oxygen interstitial (O_i) in the vicinity of the monolayer WS2/a-HfO2 interface, 0.1 Å into the monolayer WS2 from interface 1, bonded to 1 S at charge 0, bonded to 1 H + 1 Hf at charge -2 / TASK (remark: one site in one model; the defect moves or rebonds away from this site; the same calculation in HSE06 missed its lab check) / transition level above valence band of monolayer WS2 (0/-2): 1.11 eV